With r2SCAN, we obtain for Er3NiAl3Ge2 (P-62m) (remark: without LO-TO splitting) a highest zone-center phonon frequency of 349 cm-1.
With r2SCAN, we obtain for Zn5TeSe4 (I-4m2) (at 600 K) a frequency below which heat is carried in 100 nm grains (50%) of 57 cm-1 and a frequency below which heat is carried in 100 nm grains (90%) of 111 cm-1.
With r2SCAN, we obtain for BaCu(PO4)F (P212121) (at 600 K) a frequency below which heat is carried in 100 nm grains (50%) of 47 cm-1 and a frequency below which heat is carried in 100 nm grains (90%) of 186 cm-1.
Calculations on Heusler Rh2MnGe (Fm-3m) with r2SCAN yield a highest mode slope of 2.4 cm-1/GPa, a highest mode Gruneisen parameter of 1.97, a least Gruneisen parameter of modes from 50 cm-1 of 1.97 and a bulk modulus of 208 GPa.
Calculations on Sr3LaP3 (P213) (at 600 K) with r2SCAN+rVV10 yield a median free path (heat carriers) of 13 nm, a median speed (heat carriers) of 2.2 km/s and a median lifetime (heat carriers) of 4.7 ps.
Calculations on Zn(BF4)2 (C2/c) with r2SCAN+rVV10 (remark: without LO-TO splitting) yield a highest zone-center phonon frequency of 1262 cm-1.
Calculations on holes in La2GeWO8 (I-4) with HSE06 with spin–orbit coupling yield a highest power factor over relaxation time (300 K) of 18 ×10¹⁰ W/(m K² s), a highest power factor over relaxation time (600 K) of 20 ×10¹⁰ W/(m K² s) and a highest power factor over relaxation time (900 K) of 19 ×10¹⁰ W/(m K² s).
Calculations on HgCdTe2 (I-42d) with HSE06 with spin–orbit coupling yield a undoped Seebeck coefficient (300 K) of -630 μV/K, a undoped Seebeck coefficient (600 K) of -306 μV/K and a undoped Seebeck coefficient (900 K) of -200 μV/K.
Calculations on NiCr2S4 (C2/m) (at 600 K) with r2SCAN yield a frequency below which heat is carried in 100 nm grains (50%) of 84 cm-1 and a frequency below which heat is carried in 100 nm grains (90%) of 189 cm-1.
Calculations on CdZnGe2P4 (I-4) (at 600 K) with r2SCAN yield a frequency below which heat is carried in 100 nm grains (50%) of 61 cm-1 and a frequency below which heat is carried in 100 nm grains (90%) of 144 cm-1.
With r2SCAN, we obtain for La2GaAlO6 (C2/m) (at 600 K) a lattice thermal conductivity within one 100 nm grain (a) of 2.5 W/(m K), a lattice thermal conductivity within one 100 nm grain (b) of 2.9 W/(m K) and a lattice thermal conductivity within one 100 nm grain (c) of 2.9 W/(m K).
Calculations on YbBr2 (Pbca) (at 300 K) with r2SCAN+rVV10 yield a cubic forces at classical thermal displacements percent of harmonic of 23, a four phonon percent of heat carrying phonons scattering of 7 and a tunnelling percent of conductivity of 20.